Computed values

Task: estimate the HSE06 with spin–orbit coupling result for an In₀.₉₃₇₅Al₀.₀₆₂₅As₀.₈₇₅Sb₀.₁₂₅/In₀.₆₈₇₅Al₀.₁₂₅Ga₀.₁₈₇₅As₀.₆₈₇₅Sb₀.₃₁₂₅ heterostructure, coherently strained to (001)-oriented GaSb.
Answer: conduction band offset (In₀.₆₈₇₅Al₀.₁₂₅Ga₀.₁₈₇₅As₀.₆₈₇₅Sb₀.₃₁₂₅ relative to In₀.₉₃₇₅Al₀.₀₆₂₅As₀.₈₇₅Sb₀.₁₂₅) 0.224 eV, valence band offset (In₀.₉₃₇₅Al₀.₀₆₂₅As₀.₈₇₅Sb₀.₁₂₅ relative to In₀.₆₈₇₅Al₀.₁₂₅Ga₀.₁₈₇₅As₀.₆₈₇₅Sb₀.₃₁₂₅) -0.118 eV, computed energy gap of In₀.₉₃₇₅Al₀.₀₆₂₅As₀.₈₇₅Sb₀.₁₂₅ 0.250 eV and computed energy gap of In₀.₆₈₇₅Al₀.₁₂₅Ga₀.₁₈₇₅As₀.₆₈₇₅Sb₀.₃₁₂₅ 0.356 eV